According to RPBE, Cd₂PbS₃ (Cc) (uniaxially strained by -3.6% along [010]) has a CBM effective mass of 0.62 mₑ.
According to rSCAN, a sheet of tin monoxide (SnO) (remark: doubtful: it relaxed to a cell whose proportions differ from the given one's by over 8%) has a CBM effective mass of 0.53 mₑ.
At the DFT-r2SCAN level, CdMgO₈W₂ (P2) (remark: doubtful) shows a CBM effective mass of 2.59 mₑ.
According to DFT (LDA), CrLiS₂ (C2/m) (remark: doubtful) has a CBM effective mass of 0.62 mₑ.
At the DFT (LDA) level, ZnPbO2 (P4mm) (-3% uniaxial strain along [100], other dimensions held) shows a CBM effective mass of 0.50 mₑ.
At the DFT-PBE level, HfO₈TiZr₂ (C222) (under biaxial strain of -2% in the (001) plane) shows a CBM effective mass of 0.81 mₑ.
At the DFT-r2SCAN level, Ge₂HfO₈Zr (Pmmm) shows a CBM effective mass of 0.28 mₑ.
According to r2SCAN+rVV10, PbAl2B2O7 (R32) (remark: doubtful) has a CBM effective mass of 1.70 mₑ.
At the DFT-PBE level, MgZnW2O8 (P2) (+1.2% uniaxial strain along [001]) shows a CBM effective mass of 1.94 mₑ.
At the DFT-r2SCAN level, Ba₂O₈Si₂Ti (P4bm) (under biaxial strain of +4.5% in the (001) plane) (remark: doubtful) shows a CBM effective mass of 3.04 mₑ.
At the DFT-PBEsol level, In2Ga3P5 (R3m) shows a CBM effective mass of 0.11 mₑ.
According to rev-vdW-DF2, tantalum pentoxide (Ta₂O₅) (Pmmn) (under biaxial strain of -1.5% in the (100) plane) has a CBM effective mass of 0.41 mₑ.